| crystal | space group | case | theory | offset ΔQ of the potential energy curve minima for charge states +2 and +1 [amu^½ Å] | largest shift in atomic position between the relaxed +2 and +1 charge states [Å] |
|---|---|---|---|---|---|
| monoclinic HfO2 | P21/c | interstitial C, net spin 0 μB at charge +2 and 1 μB at charge +1 | HISS | 2.66 | 0.16 |